| formula | space group | system | method | remark | result | experiment |
|---|---|---|---|---|---|---|
| orthorhombic Ag2In(001) surface | Cmcm | slab thickness = 9.6 Å | PBEsol | - | density of states within about 0.2 eV of the Fermi level 0.341 states/eV per atom | - |
| rhombohedral B7N5P2 | R3m | Si(P) (site 2 of 2), with 25% silicon | PBEsol | - | density of states within about 0.4 eV of the Fermi level 0.086 states/eV per atom | - |
| rhombohedral Ge7SiSn6 | R3m | - | LDA | - | computed gap between filled and empty levels 0.000 eV | - |
| monoclinic AuGa2Mg2 | C2/m | Hg(Au), 1/6 substitution | r²SCAN | - | substitution energy 1.08 eV | - |
| orthorhombic AgW5(100) surface | Cmmm | slab thickness = 9.1 Å | PBEsol | - | density of states within about 0.2 eV of the Fermi level 1.033 states/eV per atom | - |
| Cu2ZnSiO4 | C2/m | (010) surface, 4.2 Å film | r²SCAN+rVV10 | - | computed smallest direct gap 0.731 eV | - |
| monoclinic S3SnSr2(001) surface | C2/c | slab thickness = 11.9 Å | r²SCAN | - | ionization potential 3.75 eV | - |
| monoclinic HfSe8SnTa2 | P2/m | two-dimensional crystal, 2-layer slab | r²SCAN+rVV10 | - | cleavage energy 0.33 J/m² | - |
| monoclinic C5HfNb2Ta2 | C2/m | C(i)×, 30-site supercell, all Δμ = 0 relative to the elemental phases | HSE06 | doubtful: it includes the strain energy of another functional's geometry | defect formation energy 5.10 eV | - |
| orthorhombic O4SiSr2(001) surface | Fddd | slab thickness = 6.4 Å | PBEsol+D3(BJ) | doubtful: it includes the strain energy of another functional's geometry | surface energy 1.09 J/m² | - |
| CdMgTe3Zn | - | (010)-oriented slab, around 9 Å in thickness, indices relative to the ordered structure's axes, outermost Te exchanged for Se | HSE06 | - | computed band gap 2.50 eV | - |
| tetragonal C5GeSiSn | I-4 | - | r²SCAN | - | volume 10.7 Å³ per atom | - |
| tetragonal Pt8Ti(100) surface | I4/mmm | slab thickness = 12.4 Å | PET-OMAD-S (machine-learned potential) | - | surface energy 2.36 J/m² | - |
| orthorhombic Al6Co5IrTa4 | Fmm2 | - | PBEsol | - | density of states within about 0.4 eV of the Fermi level 0.956 states/eV per atom; spin polarisation near the Fermi level -4.28 %; largest spin moment on one atom 0.570 μB; energy of mixing from Ta2Co3Al3 and Ta2Ir3Al3 in the P-4m2 structure 2.654 meV/atom | - |
| rhombohedral Co3Ge2Zn2(0001) surface | R-3m | slab thickness = 12.9 Å | PBEsol | - | density of states within about 0.2 eV of the Fermi level 0.624 states/eV per atom | - |
| rhombohedral CaPS3 | R-3 | two-dimensional crystal, 1L nanosheet | HISS | - | ionization potential 7.99 eV | - |
| monoclinic Ca5In2 | C2/c | - | HSE06 | - | density of states within about 0.4 eV of the Fermi level 0.456 states/eV per atom | - |
| YZr5N6 | C2/m | neutral Zr vacancy (site 2 of 3), 36-atom cell | WC | - | density of states within about 0.4 eV of the Fermi level 0.256 states/eV per atom | - |
| orthorhombic Cu2MgS4Si | Pmn21 | - | RS-DDH | - | computed widest gap near the Fermi level 3.182 eV; computed gap between filled and empty levels 3.182 eV | band gap 3.2 eV (orthorhombic) |
| Hf4NbCN4 | Cm | neutral N vacancy (site 4 of 4), 30-atom cell | r²SCAN | - | density of states within about 0.4 eV of the Fermi level 0.316 states/eV per atom | - |
| tetragonal BeCu2SiTe4 | I-42m | Se(Te), 1/16 substitution | N12 | doubtful: it includes the strain energy of another functional's geometry | substitution energy -0.34 eV | - |
| trigonal ordered PtSe1.5S0.5 | P-3m1 | - | rev-vdW-DF2 | - | volume 20.1 Å³ per atom | - |
| rhombohedral BaNiPdZn | R3m | La(Ba), 1/8 substitution | r²SCAN | - | density of states within about 0.4 eV of the Fermi level 0.525 states/eV per atom | - |
| full-Heusler Co2FeSi | - | - | PET-OMat-S (machine-learned potential) | - | volume 11.1 Å³ per atom | - |